Computed values

Crystal & System & Theory & Remark & ³¹P isotropic hyperfine interaction a$_{iso}$ [MHz] & Dipolar ³¹P hyperfine coupling T (A∥ = A$_{iso}$ + 2T) [MHz] \\
\hline
gallium phosphide (GaP) & $\mathrm{N_{P}}$–$\mathrm{O_{P}}$, charge 0, spin 1/2, about Cs symmetry, nucleus: P with 4 Ga at 2.36 Å, 6.02 Å from the atom with the most spin, mean of 2 alike & r2SCAN on HSE06 geometries & the isotropic part lacks core polarization & 42.6 & 5.24 \\
indium phosphide (InP) & $\mathrm{Se_{P}}$–$\mathrm{V_{In}}$, charge -1, spin 1/2, about Cs symmetry, nucleus: P with 4 In at 2.56 to 2.58 Å, 4.06 Å from the atom with the most spin, mean of 2 alike & DD-PBE0 on HSE06 geometries & the isotropic part lacks core polarization & 27.9 & 17.1 \\